V$_{3}$Cu$_{2}$ [I4/mmm, no. 139] was studied in r2SCAN, where its calculated density equals 7.411 g/cm³, its average nearest-neighbour interatomic distance equals 2.516 angstrom and its avg. distance from Cu to its 13 NNs equals 2.674 angstrom.
Mg$_{2}$HfS$_{3}$O [Cm, no. 8] was studied in r2SCAN, where its calculated density equals 3.821 g/cm³, its average nearest-neighbour interatomic distance equals 2.236 angstrom, its length of lattice vector a equals 14.31 angstrom, its lattice parameter b equals 3.608 angstrom, its unit-cell edge length c equals 5.774 angstrom and its conventional unit-cell parameter β equals 98.54 deg.